Simulation summary

According to PET-OMat-S (machine-learned potential), TiNiSi3 in Cmmm has a lowest optical phonon frequency at Γ (imaginary shown as negative) of 39.90 cm⁻¹.
According to MACE-MPA-0 (machine-learned potential), InAl4N2P3 in I-4m2 has a lowest optical phonon frequency at Γ (imaginary shown as negative) of 62.67 cm⁻¹.
According to GFN1-xTB (tight binding), B5AlN4As2 in R3 has a lowest optical phonon frequency at Γ (imaginary shown as negative) of 164.4 cm⁻¹.
At the MACE-MPA-0 (machine-learned potential) level, AlPTe2Se2 in P1 shows a lowest optical phonon frequency at Γ (imaginary shown as negative) of 44.43 cm⁻¹.
At the PET-OMat-S (machine-learned potential) level, Cu3NiSe2S2 in Cmm2 shows a lowest optical phonon frequency at Γ (imaginary shown as negative) of 67.27 cm⁻¹.
At the rev-vdW-DF2 level, CO2 in P4_2/mnm (P = 4 GPa) shows a lowest optical phonon frequency at Γ (imaginary shown as negative) of 143.1 cm⁻¹.
According to HSE06, Au6Si in P4/mmm has a lowest optical phonon frequency at Γ (imaginary shown as negative) of 52.06 cm⁻¹.
According to PBEsol, BeFe2Si in P4/mmm (remark: doubtful: differences from other cells or methods may come from unequal k-meshes, smearings or other settings) has a lowest optical phonon frequency at Γ (imaginary shown as negative) of 219.7 cm⁻¹.
According to PET-MAD-S 1.6 (machine-learned potential), Nb4Ir3Pt in P2/m has a lowest optical phonon frequency at Γ (imaginary shown as negative) of 62.00 cm⁻¹.
According to r2SCAN, Pb2MgSTeSe in Cm has a lowest optical phonon frequency at Γ (imaginary shown as negative) of 23.54 cm⁻¹.
At the CHGNet 0.3.0 (machine-learned potential) level, Sr2OsRhO6 in R-3 shows a lowest optical phonon frequency at Γ (imaginary shown as negative) of 60.14 cm⁻¹.
At the EAM (force field) level, Co3Pt2Ni3 in R3m shows a lowest optical phonon frequency at Γ (imaginary shown as negative) of 34.10 cm⁻¹.